CdSn₂As₂ in I4₁/amd
functional: r²SCAN+rVV10
calculated density: 5.61 g/cm3
ΔE vs. competing phases: 58 meV/atom
atomization energy per atom: 2.96 eV per atom
D(E_F): 0.21 per eV per atom

ZnAlPS in R3m
functional: r²SCAN+rVV10
calculated density: 3.25 g/cm3
ΔE vs. competing phases: -8 meV/atom
atomization energy per atom: 3.87 eV per atom

LaAuO3 in Pbcm
functional: r²SCAN
calculated density: 8.43 g/cm3
ΔE vs. competing phases: -58 meV/atom
atomization energy per atom: 5.27 eV per atom

Tl₉SbTe₆ in I4
functional: r²SCAN+rVV10
calculated density: 8.73 g/cm3
ΔE vs. competing phases: -16 meV/atom
atomization energy per atom: 2.75 eV per atom

ScOsB2 in Pnma
functional: r²SCAN+rVV10
calculated density: 9.52 g/cm3
ΔE vs. competing phases: -21 meV/atom
atomization energy per atom: 7.09 eV per atom
D(E_F): 0.31 per eV per atom

coesite (SiO2) in C2/c
functional: r²SCAN
calculated density: 2.90 g/cm3
ΔE vs. competing phases: 14 meV/atom
atomization energy per atom: 6.46 eV per atom
observed: density = 2270 kg/m³ (α tridymite), cohesive energy = 6.3685 eV per atom (coesite, 0 K)

perovskite NdCrO₃
functional: r²SCAN
calculated density: 7.05 g/cm3
ΔE vs. competing phases: -115 meV/atom
observed: density = 7.088 g/cm³ (perovskite, from unit-cell volume)

Ba₄SnS₅ in R3̄m
functional: r²SCAN+rVV10
calculated density: 4.44 g/cm3
ΔE vs. competing phases: 66 meV/atom
atomization energy per atom: 4.79 eV per atom